First-principles data

crystal; symmetry; method; result
SnSi3Ge2N8; Pm; PBEsol; ε(0) 11
Mg2Cd3SSe4; R3m; PET-MAD-S 1.6 (machine-learned potential); bulk elastic modulus 50 GPa